At the rev-vdW-DF2 level, W2Si2AsP5 (space group P3m1, No. 156) shows a ΔHf of -0.2 eV atom⁻¹.

At the r2SCAN meta-GGA level, the (001) surface of TlPO3 (space group P-421c) shows a γ_surf of 0.1 J m-2.

According to isotropic Eliashberg theory in r2SCAN, ZnTi4N5 (space group I4/m, No. 87) has a Tc obtained from the isotropic Eliashberg equations with the r²SCAN functional of 5.3 K.

According to r2SCAN meta-GGA, CsSnBi (space group C2221, No. 20) (temperature: 300) has a r2SCAN BTE lattice thermal conductivity along c at 300 K of 0.25 W m⁻¹ K⁻¹.